First-principles data

At the DFT (PBEsol) level, tetragonal Co$_4$Pt$_5$Cu intermetallic (space group P4/mmm, no. 123) ((001)-plane biaxial strain: +3%) shows a net magnetic moment of 0.96 μB/atom. At the r2SCAN meta-GGA level, cubic Bi$_2$Ir$_2$O$_7$ (bismuth iridium oxide) (space group Fd$\bar{3}$m, no. 227) (+1.5% biaxial strain parallel to (111), zero out-of-plane strain) shows a reflectance at 589 nm of 13.05 %, a refractive index at 589 nm of 2.087, an extinction coefficient at 589 nm of 0.268, a refractive index at 193 nm of 1.606 and an extinction coefficient at 193 nm of 1.652. At the DFT (PBEsol) level, tetragonal Ni$_2$AuCuIn$_8$ intermetallic (space group P422, no. 89) shows a density of states within about 0.4 eV of the Fermi level of 0.421 states/eV per atom. According to vdW-DF-cx, trigonal Ni$_3$Ir$_2$Co$_5$ intermetallic (space group P3m1, no. 156) has a density of states within about 0.2 eV of the Fermi level of 1.312 states/eV per atom, a spin polarisation near the Fermi level of -27.40 % and a largest spin moment on one atom of 1.673 μB.